Calculated properties

At the DFT-r2SCAN level, the Tm-Ru-Al compound Tm2RuAl (#123) shows a bulk modulus B0 of 94 GPa.